Computed values

| crystal | symmetry | functional | result |
|---|---|---|---|
| Pt₂Ta₄C | Fd-3m | r2SCAN | interband ε2 (0.5 eV) 88; interband ε2 (0.75 eV) 57; interband ε2 (1 eV) 45; interband ε2 (1.25 eV) 27; interband ε2 (1.5 eV) 23; interband ε2 (2 eV) 24 |
| InPt₄Sc₂Ge | Amm2 | r2SCAN | plasma frequency 3.21 eV; rms Fermi velocity 4.67 ×10⁵ m/s; resistivity times mean free path 24.0 ×10⁻¹⁶ Ω m²; lowest plasma frequency 2.25 eV; highest plasma frequency 4.40 eV; resistivity times mean free path along best axis 13.5 ×10⁻¹⁶ Ω m² |
| Al₃₇Cu₂Fe₁₂ | Cm | r2SCAN | net moment 0.0 μB/atom |
| Al₃Cu₂PdZrSc₂ | Amm2 | r2SCAN | permittivity at 633 nm (ε1) -0.49; permittivity at 633 nm (ε2) 18 |
| Ni15RhGe4 | P4/mmm | r2SCAN | mean Bader basin volume (Ni) 10.6 Å³; mean Bader basin volume (Rh) 14.2 Å³; mean Bader basin volume (Ge) 12.4 Å³ |
| GeP (germanium phosphide) | R-3m | r2SCAN+rVV10 | interband ε2 (0.5 eV) 0.00; interband ε2 (0.75 eV) 0.00; interband ε2 (1 eV) 0.01; interband ε2 (1.25 eV) 0.03; interband ε2 (1.5 eV) 0.13; interband ε2 (2 eV) 2.2 |
| Ti3Rh2Pd2 | C2/m | r2SCAN | interband ε2 (0.5 eV) 62; interband ε2 (0.75 eV) 55; interband ε2 (1 eV) 44; interband ε2 (1.25 eV) 32; interband ε2 (1.5 eV) 27; interband ε2 (2 eV) 23 |
| PdRhNi₂Si₂ | P4mm | r2SCAN | states at the Fermi level 0.32 per eV per atom |
| ZnAlVO4 | Imma | r2SCAN+U shifted to the HSE06 gap | onset of direct absorption at 1 per μm 2.89 eV; calculated onset above band gap 0.13 eV; onset of direct absorption at 10 per μm 2.91 eV; direct absorption at 589 nm 0.00 per μm; efficiency of an ideal solar cell 0.5 μm thick by direct absorption 5.5 % |
| CrRbP₂Se₂S₅ | C2 | r2SCAN+rVV10 | quadrupole coupling size (Cr) 0.597 MHz; highest NQR line (Cr) 0.299 MHz; field gradient Vzz (P) 3.15 ×10²¹ V/m²; field gradient's asymmetry (P) 0.27; field gradient Vzz (Se) 41.7 ×10²¹ V/m²; field gradient's asymmetry (Se) 0.47 |
| Sr2MgGa4Al3 | P-4m2 | r2SCAN | states at the Fermi level per eV per atom of its element (Sr 4d) 0.20; states at the Fermi level per eV per atom of its element (Ga 4s) 0.048; states at the Fermi level per eV per atom of its element (Ga 4p) 0.28; states at the Fermi level per eV per atom of its element (Al 3p) 0.12 |
| Au₅Sc | P-62m | r2SCAN | reflectance (450 nm) 45 %; reflectance (550 nm) 46 %; reflectance (633 nm) 47 %; reflectance (650 nm) 48 % |